Computed values

When gaseous PCl2(NEtMe) (name: dichloro(ethylmethylamino)phosphine) is calculated with binary-encounter-Bethe (BEB) theory on Hartree-Fock orbitals with an ωB97M-V threshold (remark: not checked against measurements), the total electron-impact ionization cross section at 70 eV is 19.1 Å², the total electron-impact ionization cross section at 100 eV is 18.5 Å², the total electron-impact ionization cross section at 200 eV is 14.5 Å², the total electron-impact ionization cross section at 500 eV is 8.41 Å² and the total electron-impact ionization cross section at 1000 eV is 5.07 Å². When gaseous GaMe2(iBu) (name: isobutyldimethylgallium) is calculated with binary-encounter-Bethe (BEB) theory on Hartree-Fock orbitals with an ωB97M-V threshold (remark: not checked against measurements), the total electron-impact ionization cross section at 70 eV is 19.8 Å², the total electron-impact ionization cross section at 100 eV is 19.3 Å², the total electron-impact ionization cross section at 200 eV is 15.3 Å², the total electron-impact ionization cross section at 500 eV is 9.13 Å² and the total electron-impact ionization cross section at 1000 eV is 5.60 Å². When gaseous MoBr(CO) (name: bromo(carbonyl)molybdenum) is calculated with binary-encounter-Bethe (BEB) theory on Hartree-Fock orbitals with an ωB97M-V threshold (remark: not checked against measurements; Hartree-Fock's electronic state may differ from DFT's), the total electron-impact ionization cross section at 70 eV is 11.9 Å², the total electron-impact ionization cross section at 100 eV is 11.5 Å², the total electron-impact ionization cross section at 200 eV is 9.02 Å², the total electron-impact ionization cross section at 500 eV is 5.30 Å² and the total electron-impact ionization cross section at 1000 eV is 3.21 Å². When gaseous Pt(C2H4)(CO)3 (name: tricarbonyl(ethylene)platinum) is calculated with binary-encounter-Bethe (BEB) theory on Hartree-Fock orbitals with an ωB97M-V threshold (remark: not checked against measurements; Hartree-Fock's electronic state may differ from DFT's), the total electron-impact ionization cross section at 70 eV is 18.0 Å², the total electron-impact ionization cross section at 100 eV is 18.1 Å², the total electron-impact ionization cross section at 200 eV is 15.2 Å², the total electron-impact ionization cross section at 500 eV is 9.30 Å² and the total electron-impact ionization cross section at 1000 eV is 5.74 Å². We ran binary-encounter-Bethe (BEB) theory on Hartree-Fock orbitals with an ωB97M-V threshold on gaseous PH2 (name: phosphorus dihydride) (remark: not checked against measurements) and found that its total electron-impact ionization cross section at 70 eV is 4.60 Å², its total electron-impact ionization cross section at 100 eV is 4.23 Å², its total electron-impact ionization cross section at 200 eV is 3.09 Å², its total electron-impact ionization cross section at 500 eV is 1.70 Å² and its total electron-impact ionization cross section at 1000 eV is 1.00 Å². We ran binary-encounter-Bethe (BEB) theory on Hartree-Fock orbitals with an ωB97M-V threshold on gaseous Ge(OH)(dmap) (name: (1-dimethylamino-2-propoxo)(hydroxo)germanium) (remark: not checked against measurements) and found that its total electron-impact ionization cross section at 70 eV is 20.9 Å², its total electron-impact ionization cross section at 100 eV is 20.6 Å², its total electron-impact ionization cross section at 200 eV is 16.7 Å², its total electron-impact ionization cross section at 500 eV is 9.95 Å² and its total electron-impact ionization cross section at 1000 eV is 6.06 Å². When gaseous B(OH) (name: hydroxoboron) is calculated with binary-encounter-Bethe (BEB) theory on Hartree-Fock orbitals with an ωB97M-V threshold (remark: not checked against measurements), the total electron-impact ionization cross section at 70 eV is 3.62 Å², the total electron-impact ionization cross section at 100 eV is 3.56 Å², the total electron-impact ionization cross section at 200 eV is 2.89 Å², the total electron-impact ionization cross section at 500 eV is 1.74 Å² and the total electron-impact ionization cross section at 1000 eV is 1.07 Å². When gaseous SiH3(NSi2H6) (name: trisilylamine (TSA)) is calculated with binary-encounter-Bethe (BEB) theory on Hartree-Fock orbitals with an ωB97M-V threshold (remark: not checked against measurements), the total electron-impact ionization cross section at 70 eV is 13.8 Å², the total electron-impact ionization cross section at 100 eV is 13.1 Å², the total electron-impact ionization cross section at 200 eV is 9.91 Å², the total electron-impact ionization cross section at 500 eV is 5.59 Å² and the total electron-impact ionization cross section at 1000 eV is 3.33 Å². We ran binary-encounter-Bethe (BEB) theory on Hartree-Fock orbitals with an ωB97M-V threshold on gaseous SiMe2(OSiMe3)2 (name: octamethyltrisiloxane) (remark: not checked against measurements) and found that its total electron-impact ionization cross section at 70 eV is 33.6 Å², its total electron-impact ionization cross section at 100 eV is 32.9 Å², its total electron-impact ionization cross section at 200 eV is 26.1 Å², its total electron-impact ionization cross section at 500 eV is 15.3 Å² and its total electron-impact ionization cross section at 1000 eV is 9.26 Å². We ran binary-encounter-Bethe (BEB) theory on Hartree-Fock orbitals with an ωB97M-V threshold on gaseous SnCl3(acac) (name: (acetylacetonato)trichlorotin) (remark: not checked against measurements) and found that its total electron-impact ionization cross section at 70 eV is 24.8 Å², its total electron-impact ionization cross section at 100 eV is 24.3 Å², its total electron-impact ionization cross section at 200 eV is 19.5 Å², its total electron-impact ionization cross section at 500 eV is 11.5 Å² and its total electron-impact ionization cross section at 1000 eV is 6.98 Å². We ran binary-encounter-Bethe (BEB) theory on Hartree-Fock orbitals with an ωB97M-V threshold on gaseous InMe2(OtBu) (name: (tert-butoxo)dimethylindium) (remark: not checked against measurements) and found that its total electron-impact ionization cross section at 70 eV is 21.9 Å², its total electron-impact ionization cross section at 100 eV is 21.6 Å², its total electron-impact ionization cross section at 200 eV is 17.5 Å², its total electron-impact ionization cross section at 500 eV is 10.5 Å² and its total electron-impact ionization cross section at 1000 eV is 6.43 Å². When gaseous NsBu2 (name: di-sec-butylaminyl radical) is calculated with binary-encounter-Bethe (BEB) theory on Hartree-Fock orbitals with an ωB97M-V threshold (remark: not checked against measurements), the total electron-impact ionization cross section at 70 eV is 22.6 Å², the total electron-impact ionization cross section at 100 eV is 22.1 Å², the total electron-impact ionization cross section at 200 eV is 17.7 Å², the total electron-impact ionization cross section at 500 eV is 10.4 Å² and the total electron-impact ionization cross section at 1000 eV is 6.29 Å². We ran binary-encounter-Bethe (BEB) theory on Hartree-Fock orbitals with an ωB97M-V threshold on gaseous AlH(NCO) (name: hydrido(isocyanato)aluminium) (remark: not checked against measurements) and found that its total electron-impact ionization cross section at 70 eV is 7.50 Å², its total electron-impact ionization cross section at 100 eV is 7.30 Å², its total electron-impact ionization cross section at 200 eV is 5.84 Å², its total electron-impact ionization cross section at 500 eV is 3.46 Å² and its total electron-impact ionization cross section at 1000 eV is 2.11 Å². When gaseous Sc(OMe)3 (name: trimethoxoscandium) is calculated with binary-encounter-Bethe (BEB) theory on Hartree-Fock orbitals with an ωB97M-V threshold (remark: not checked against measurements; Hartree-Fock's electronic state may differ from DFT's), the total electron-impact ionization cross section at 70 eV is 16.2 Å², the total electron-impact ionization cross section at 100 eV is 16.3 Å², the total electron-impact ionization cross section at 200 eV is 13.5 Å², the total electron-impact ionization cross section at 500 eV is 8.22 Å² and the total electron-impact ionization cross section at 1000 eV is 5.05 Å². When gaseous TeEtF (name: ethylfluorotellurium) is calculated with binary-encounter-Bethe (BEB) theory on Hartree-Fock orbitals with an ωB97M-V threshold (remark: not checked against measurements), the total electron-impact ionization cross section at 70 eV is 10.9 Å², the total electron-impact ionization cross section at 100 eV is 10.5 Å², the total electron-impact ionization cross section at 200 eV is 8.34 Å², the total electron-impact ionization cross section at 500 eV is 4.90 Å² and the total electron-impact ionization cross section at 1000 eV is 2.97 Å². When gaseous ZnH(OtBu) (name: (tert-butoxo)hydridozinc) is calculated with binary-encounter-Bethe (BEB) theory on Hartree-Fock orbitals with an ωB97M-V threshold (remark: not checked against measurements), the total electron-impact ionization cross section at 70 eV is 15.0 Å², the total electron-impact ionization cross section at 100 eV is 14.9 Å², the total electron-impact ionization cross section at 200 eV is 12.3 Å², the total electron-impact ionization cross section at 500 eV is 7.61 Å² and the total electron-impact ionization cross section at 1000 eV is 4.75 Å². When gaseous ReOCl2 (name: dichlorooxorhenium) is calculated with binary-encounter-Bethe (BEB) theory on Hartree-Fock orbitals with an ωB97M-V threshold (remark: not checked against measurements; Hartree-Fock's electronic state may differ from DFT's), the total electron-impact ionization cross section at 70 eV is 11.2 Å², the total electron-impact ionization cross section at 100 eV is 11.0 Å², the total electron-impact ionization cross section at 200 eV is 8.93 Å², the total electron-impact ionization cross section at 500 eV is 5.33 Å² and the total electron-impact ionization cross section at 1000 eV is 3.26 Å². When gaseous MgClI (name: chloroiodomagnesium) is calculated with binary-encounter-Bethe (BEB) theory on Hartree-Fock orbitals with an ωB97M-V threshold (remark: not checked against measurements), the total electron-impact ionization cross section at 70 eV is 11.1 Å², the total electron-impact ionization cross section at 100 eV is 10.1 Å², the total electron-impact ionization cross section at 200 eV is 7.36 Å², the total electron-impact ionization cross section at 500 eV is 4.03 Å² and the total electron-impact ionization cross section at 1000 eV is 2.37 Å². We ran binary-encounter-Bethe (BEB) theory on Hartree-Fock orbitals with an ωB97M-V threshold on gaseous SbH2(NMe2) (name: (dimethylamido)dihydridoantimony) (remark: not checked against measurements) and found that its total electron-impact ionization cross section at 70 eV is 13.2 Å², its total electron-impact ionization cross section at 100 eV is 12.6 Å², its total electron-impact ionization cross section at 200 eV is 9.68 Å², its total electron-impact ionization cross section at 500 eV is 5.54 Å² and its total electron-impact ionization cross section at 1000 eV is 3.32 Å². We ran binary-encounter-Bethe (BEB) theory on Hartree-Fock orbitals with an ωB97M-V threshold on gaseous CBr3 (name: tribromomethyl radical) (remark: not checked against measurements) and found that its total electron-impact ionization cross section at 70 eV is 13.2 Å², its total electron-impact ionization cross section at 100 eV is 12.4 Å², its total electron-impact ionization cross section at 200 eV is 9.40 Å², its total electron-impact ionization cross section at 500 eV is 5.30 Å² and its total electron-impact ionization cross section at 1000 eV is 3.16 Å². We ran binary-encounter-Bethe (BEB) theory on Hartree-Fock orbitals with an ωB97M-V threshold on gaseous SiCl(NH2)3 (name: triaminochlorosilane) (remark: not checked against measurements) and found that its total electron-impact ionization cross section at 70 eV is 13.3 Å², its total electron-impact ionization cross section at 100 eV is 13.0 Å², its total electron-impact ionization cross section at 200 eV is 10.4 Å², its total electron-impact ionization cross section at 500 eV is 6.08 Å² and its total electron-impact ionization cross section at 1000 eV is 3.68 Å². When gaseous GeH2(OH) (name: dihydrido(hydroxo)germanium) is calculated with binary-encounter-Bethe (BEB) theory on Hartree-Fock orbitals with an ωB97M-V threshold (remark: not checked against measurements), the total electron-impact ionization cross section at 70 eV is 5.87 Å², the total electron-impact ionization cross section at 100 eV is 5.66 Å², the total electron-impact ionization cross section at 200 eV is 4.45 Å², the total electron-impact ionization cross section at 500 eV is 2.59 Å² and the total electron-impact ionization cross section at 1000 eV is 1.57 Å². When gaseous Zr(SMe)4 (name: tetrakis(methanethiolato)zirconium) is calculated with binary-encounter-Bethe (BEB) theory on Hartree-Fock orbitals with an ωB97M-V threshold (remark: not checked against measurements; Hartree-Fock's electronic state may differ from DFT's), the total electron-impact ionization cross section at 70 eV is 30.2 Å², the total electron-impact ionization cross section at 100 eV is 28.7 Å², the total electron-impact ionization cross section at 200 eV is 22.0 Å², the total electron-impact ionization cross section at 500 eV is 12.5 Å² and the total electron-impact ionization cross section at 1000 eV is 7.50 Å². We ran binary-encounter-Bethe (BEB) theory on Hartree-Fock orbitals with an ωB97M-V threshold on gaseous MoO2Br (name: bromodioxomolybdenum) (remark: not checked against measurements; Hartree-Fock's electronic state may differ from DFT's) and found that its total electron-impact ionization cross section at 70 eV is 9.78 Å², its total electron-impact ionization cross section at 100 eV is 9.73 Å², its total electron-impact ionization cross section at 200 eV is 8.02 Å², its total electron-impact ionization cross section at 500 eV is 4.87 Å² and its total electron-impact ionization cross section at 1000 eV is 3.00 Å². We ran binary-encounter-Bethe (BEB) theory on Hartree-Fock orbitals with an ωB97M-V threshold on gaseous IrBr2 (name: iridium dibromide) (remark: not checked against measurements; Hartree-Fock's electronic state may differ from DFT's) and found that its total electron-impact ionization cross section at 70 eV is 12.4 Å², its total electron-impact ionization cross section at 100 eV is 11.8 Å², its total electron-impact ionization cross section at 200 eV is 9.18 Å², its total electron-impact ionization cross section at 500 eV is 5.32 Å² and its total electron-impact ionization cross section at 1000 eV is 3.21 Å². We ran binary-encounter-Bethe (BEB) theory on Hartree-Fock orbitals with an ωB97M-V threshold on gaseous InOCl (name: chlorooxoindium) (remark: not checked against measurements) and found that its total electron-impact ionization cross section at 70 eV is 8.82 Å², its total electron-impact ionization cross section at 100 eV is 8.73 Å², its total electron-impact ionization cross section at 200 eV is 7.23 Å², its total electron-impact ionization cross section at 500 eV is 4.46 Å² and its total electron-impact ionization cross section at 1000 eV is 2.77 Å². When gaseous ZnMe(SiMe3) (name: methyl(trimethylsilyl)zinc) is calculated with binary-encounter-Bethe (BEB) theory on Hartree-Fock orbitals with an ωB97M-V threshold (remark: not checked against measurements), the total electron-impact ionization cross section at 70 eV is 18.4 Å², the total electron-impact ionization cross section at 100 eV is 17.7 Å², the total electron-impact ionization cross section at 200 eV is 14.0 Å², the total electron-impact ionization cross section at 500 eV is 8.35 Å² and the total electron-impact ionization cross section at 1000 eV is 5.14 Å². We ran binary-encounter-Bethe (BEB) theory on Hartree-Fock orbitals with an ωB97M-V threshold on gaseous RuI(CO) (name: carbonyliodoruthenium) (remark: not checked against measurements; Hartree-Fock's electronic state may differ from DFT's; a ground state's spin is unsure) and found that its total electron-impact ionization cross section at 70 eV is 13.0 Å², its total electron-impact ionization cross section at 100 eV is 12.4 Å², its total electron-impact ionization cross section at 200 eV is 9.72 Å², its total electron-impact ionization cross section at 500 eV is 5.71 Å² and its total electron-impact ionization cross section at 1000 eV is 3.47 Å². When gaseous TaFCl (name: chlorofluorotantalum) is calculated with binary-encounter-Bethe (BEB) theory on Hartree-Fock orbitals with an ωB97M-V threshold (remark: not checked against measurements; Hartree-Fock's electronic state may differ from DFT's; a ground state's spin is unsure), the total electron-impact ionization cross section at 70 eV is 8.82 Å², the total electron-impact ionization cross section at 100 eV is 8.59 Å², the total electron-impact ionization cross section at 200 eV is 6.91 Å², the total electron-impact ionization cross section at 500 eV is 4.13 Å² and the total electron-impact ionization cross section at 1000 eV is 2.53 Å². We ran binary-encounter-Bethe (BEB) theory on Hartree-Fock orbitals with an ωB97M-V threshold on gaseous GaHMe2 (name: hydridodimethylgallium) (remark: not checked against measurements) and found that its total electron-impact ionization cross section at 70 eV is 9.50 Å², its total electron-impact ionization cross section at 100 eV is 9.22 Å², its total electron-impact ionization cross section at 200 eV is 7.36 Å², its total electron-impact ionization cross section at 500 eV is 4.46 Å² and its total electron-impact ionization cross section at 1000 eV is 2.78 Å². When gaseous GaCl2(NC4H8) (name: dichloro(pyrrolidino)gallium) is calculated with binary-encounter-Bethe (BEB) theory on Hartree-Fock orbitals with an ωB97M-V threshold (remark: not checked against measurements), the total electron-impact ionization cross section at 70 eV is 20.0 Å², the total electron-impact ionization cross section at 100 eV is 19.6 Å², the total electron-impact ionization cross section at 200 eV is 15.8 Å², the total electron-impact ionization cross section at 500 eV is 9.43 Å² and the total electron-impact ionization cross section at 1000 eV is 5.80 Å². We ran binary-encounter-Bethe (BEB) theory on Hartree-Fock orbitals with an ωB97M-V threshold on gaseous Ir(OAc) (name: (acetato)iridium) (remark: not checked against measurements; its ionization threshold is unsure; Hartree-Fock's electronic state may differ from DFT's; a ground state's spin is unsure) and found that its total electron-impact ionization cross section at 70 eV is 13.3 Å², its total electron-impact ionization cross section at 100 eV is 13.3 Å², its total electron-impact ionization cross section at 200 eV is 11.0 Å², its total electron-impact ionization cross section at 500 eV is 6.72 Å² and its total electron-impact ionization cross section at 1000 eV is 4.14 Å².